Computed values

Compound, Space group, Case, Theory, Lowest zone-centre optic mode frequency (negative when imaginary) [cm-1]
ordered Si0.375Ge0.625, P-43m, +1% (001) biaxial strain, GFN1-xTB (tight binding), 71.54
PbGeC2, P-4m2, -1% [110] uniaxial strain, PBE+D3, 139.9
Ge5Si, Imm2, -1% [100] uniaxial strain, LDA, 81.78
GaZnAlO4, R3m, lattice parameters set to ScZnAlO4 values, PET-MAD-S 1.6 (machine-learned potential), 101.2